Calculated properties

HSE06 predicts that monoclinic B15 Mg4 Ni1 (space group Cm) (middle dopant pair) has a calculated energy gap between occupied and unoccupied states of 0.000 eV.

PET-OMat-S (machine-learned potential) predicts that a (0001)-oriented rhombohedral Co1 Fe6 surface (space group R$\bar{3}$m) (17.0 Å thin film) has a γ$_{surf}$ of 2.74 J m⁻².

HSE06 predicts that a (110)-oriented tetragonal Ag2 Ru1 Sc3 surface (space group P4/mmm) (6.9 Å thin film) has a work function of 3.60 eV.

r2SCAN predicts that cubic Ge1 Ni2 S4 (space group Fd$\bar{3}$m) has a V/N of 16.7 Å³ per atom.